DFT results

| Compound | Symmetry | System | Theory | Remark | Mean outward shift of the defect site's first shell of neighbours [Å] | Largest shift of a host atom [Å] |
|---|---|---|---|---|---|---|
| Zr3CuAl3Ge2 | P-62m, hexagonal | neutral Al antisite on the Ge site, 27-atom supercell | r2SCAN | - | 0.000 | 0.026 |
| BaAg2Al2 | P4/nmm, tetragonal | neutral Ag-site vacancy (4-fold site), 30-atom supercell | r2SCAN | - | -0.645 | 2.254 |
| InAl2N3 | R3, rhombohedral | neutral Al antisite on the In site (site 2 of 2), 24-atom supercell | r2SCAN | - | -0.200 | 0.234 |
| LaPd4B | P6/mmm, hexagonal | neutral Pd antisite on the La site (6-fold site), 36-atom supercell | r2SCAN | - | -0.067 | 0.376 |
| InGaAlP3 | Cc, monoclinic | neutral Al-site vacancy, 36-atom supercell | r2SCAN | - | -0.269 | 0.961 |
| GaAlNP | P3m1, trigonal | neutral Ga-site vacancy, 36-atom supercell | r2SCAN | - | 0.275 | 0.461 |
| LiCO2 | P21/c | neutral O vacancy (site 1 of 2), 32-atom cell | PBEsol | - | -0.282 | 0.286 |
| beta-Na2ThF6 | - | neutral F-site vacancy (12-fold site), 27-atom supercell | r2SCAN | - | -0.038 | 0.174 |
| Sc3SnO | Pm-3m, cubic | neutral Sn-site vacancy, 35-atom supercell | r2SCAN | - | 0.030 | 0.059 |
| In2Ga4PSb5 | P3m1, trigonal | neutral Sb antisite on the Ga site (site 2 of 4), 48-atom supercell | PBEsol | - | 0.298 | 1.453 |
| Sc4InAl2N7 | Cm, monoclinic | neutral Sc-site vacancy (site 2 of 4), 42-atom supercell | r2SCAN | - | 0.138 | 0.217 |
| Co3Ni7 | C2/m, monoclinic | neutral Co-site vacancy (next to 12 Ni), 30-atom supercell | PBEsol | - | -0.014 | 0.033 |
| Mg2SnZnO4 | Pm, monoclinic | neutral O-site vacancy (next to 1 Mg, 2 Sn and 1 Zn), 32-atom supercell | HSE06 | - | -0.107 | 0.327 |
| Cu9Al2Ge | P4/mmm, tetragonal | neutral Ge antisite on the Cu site (site 2 of 4), 48-atom supercell | r2SCAN | - | 0.037 | 0.093 |
| Hf3SSeTe4 | P3m1, trigonal | neutral Hf-site vacancy (next to 3 S), 36-atom supercell | r2SCAN+D3(BJ) | doubtful: the cell, or its vacuum, may be too small for this result | 0.040 | 0.442 |
| ordered Ga0.125Al0.875N | Amm2, orthorhombic | neutral Ga antisite on the Al site (site 5 of 5), 64-atom supercell | r2SCAN | - | 0.044 | 0.057 |